Calculated properties

We ran PBEsol ΔSCF on r2SCAN+rVV10 geometries on a Ti atom (in C8H20N2Ti; bonded to 2 N, and to 2 O of the surface) of the adsorbed product of the step O-H* + O-Ti(NEt2)3* → (O)2Ti(NEt2)2* + HNEt2 (earlier: Ti(NEt2)4 binds at O-H and loses NEt2 as HNEt2) on hydroxylated anatase TiO2(001) surface (4.7 terminal OH/nm²) (adsorbate coverage of 0.78 per nm²) (remark: its lab check passed, but had no case like this; the real surface's full reconstruction is left out; the product may have lower forms; less sure for a transition metal in a compound) and found that its binding energy offset of the titanium 2p3/2 photoemission peak from the substrate's own peak is -1.45 eV.

We ran r2SCAN ΔSCF on r2SCAN+rVV10 geometries on a surface Ti atom (bonded to 5 N, and to O of the adsorbate; level with the adsorbate-free surface's top heavy atom; one of 2 alike) beside reacted BuPO3H2 (split into C4H10O3P (on Ti) and H (on Ti)) on bare, unpassivated (100) TiN (adsorbate coverage of 0.56 per nm²) (remark: its lab check passed, but had no case like this; other products may be lower) and found that its binding energy offset of the titanium 2p3/2 photoemission peak from the substrate's own peak is 0.53 eV, its Ti 2p3/2 initial-state shift vs. the substrate line is 0.62 eV and its screening component of the substrate-referenced titanium 2p3/2 binding-energy shift is -0.09 eV.